Calculated properties

compound & symmetry & functional & result \\
\hline
Os$_{3}$ScB$_{4}$ & Cmcm & DFT (r2SCAN) & spectral reflectance R(λ) at 450 nm 46 %; spectral reflectance R(λ) at 550 nm 49 %; spectral reflectance R(λ) at 633 nm 47 %; spectral reflectance R(λ) at 650 nm 46 % \\
BaF$_{3}$ & R$\bar{3}$m & DFT (r2SCAN) & electron effective mass along the c axis 8.5 mₑ \\
C$_{8}$H$_{10}$CuN$_{4}$O$_{6}$ & P$\bar{1}$ & r2SCAN+rVV10 & depth of the opposite-spin VBM below the overall VBM 0.02 eV; E$_{CBM}$(opposite spin) − E$_{CBM}$ 1.19 eV \\
Pd$_{3}$LaSi & P4mm & DFT (r2SCAN) & electric field gradient V$_{zz}$ at La -1.40 ×10²¹ V/m²; EFG asymmetry (La) 0.00; magnitude of the La quadrupole coupling constant 6.99 MHz; highest La NQR frequency 1.50 MHz; electric field gradient V$_{zz}$ at Si -1.10 ×10²¹ V/m²; EFG asymmetry (Si) 0.00 \\
NaFe3O5 & Pnnm & r2SCAN+U & dE_g/dP -14.9 meV/GPa; calculated derivative of the band gap with respect to ln V 1.93 eV; calculated direct band gap deformation potential ∂E$_{g}$,dir/∂ln V 0.67 eV; logarithmic volume derivative of the magnetic moment 0.08; bulk modulus (K) 129 GPa \\
Sc4Pd5Au & C2/m & DFT (r2SCAN) & Sc 3d partial density of states at the Fermi level per eV per Sc atom 0.77; Pd 4d partial density of states at the Fermi level per eV per Pd atom 0.19; Au 5d partial density of states at the Fermi level per eV per Au atom 0.095 \\
MnBi$_{3}$Ba$_{4}$O$_{12}$ & Im$\bar{3}$m & DFT (r2SCAN) & 11 component of the elastic stiffness tensor in Voigt notation 247 GPa; 12 component of the elastic stiffness tensor in Voigt notation 73.1 GPa; 44 component of the elastic stiffness tensor in Voigt notation 69.5 GPa \\
ZnNi$_{2}$Sc & Fm$\bar{3}$m & DFT (r2SCAN) & Im ε$_{inter}$ at ħω = 3 eV 8.6; Im ε$_{inter}$ at ħω = 5 eV 7.4 \\
LiAc3Cr2O9 & C2 & r2SCAN+U & 11 component of the elastic stiffness tensor in Voigt notation 298 GPa; 12 component of the elastic stiffness tensor in Voigt notation 99.1 GPa; 13 component of the elastic stiffness tensor in Voigt notation 89.3 GPa; 22 component of the elastic stiffness tensor in Voigt notation 291 GPa; 23 component of the elastic stiffness tensor in Voigt notation 89.3 GPa; 33 component of the elastic stiffness tensor in Voigt notation 306 GPa \\
PuInPb$_{2}$Br$_{8}$ & P2/m & r2SCAN+rVV10 & formation energy per atom -1.23 eV per atom \\
Sn$_{2}$PtSr$_{3}$ & Pnma & DFT (r2SCAN) & ρλ along the worst axis 108 ×10⁻¹⁶ Ω m² \\
C$_{21}$H$_{14}$IN & P$\bar{1}$ & r2SCAN+rVV10 & calculated energy gap 2.35 eV \\